Calculations on Ca6Y2O (Fm-3m) with GGA-PBEsol yield an average volume per atom of 31.8 Å³/atom.